First-principles data

NbP(110) surface [I41md], slab thickness = 4.7 Å | PBEsol | work function 4.76 eV
InSSe2Y, Ca atom occupying an Y lattice site in a sheet, dopant: Ca, 25% | WC (remark: doubtful) | work function 7.16 eV
CaNSr(110) surface [P2/m], slab thickness = 9.5 Å | AM05 | work function 0.74 eV
GeN4Sn2(010) surface [P21/m], slab thickness = 5.0 Å | PBEsol | work function 5.73 eV
In2PSb, (11-20) film, about 8 Å thick (on the ordered crystal's own axes) | PBEsol | work function 4.10 eV
PdPtTe2(001) surface [C2/m], slab thickness = 6.8 Å | PBE | work function 4.53 eV
Al2AsGaSr(11-20) surface [P3m1], slab thickness = 6.4 Å | LDA | work function 3.93 eV
PbTl(11-20) surface [R-3m], slab thickness = 10.3 Å | LDA | work function 4.03 eV
TaWN2 [P3m1], (11-20) surface, 9.1 Å film | PBEsol | work function 4.25 eV
NiAl3 [C2/m], (010) surface, 8.3 Å film | PBEsol | work function 4.34 eV
CHf3N2(100) surface [C2/m], slab thickness = 14.6 Å | PBE | work function 3.38 eV
CuZn(10-10) surface [R-3m], slab thickness = 4.5 Å | PBE | work function 4.37 eV
PtNiAl2 [Pmn21], (100) surface, 4.1 Å film | PBE+rVV10L | work function 4.76 eV
bcc Fe(111) surface, slab thickness = 5.6 Å | PBEsol | work function 4.11 eV; vs experimental value: work function 4.81 eV (bcc, single crystal, (111) face, photoemission)
Ba2IrO4, (001) film, about 13 Å thick (on the ordered crystal's own axes) | PBEsol | work function 2.07 eV
In2Na(10-11) surface [P6/mmm], slab thickness = 13.8 Å | PBE | work function 3.38 eV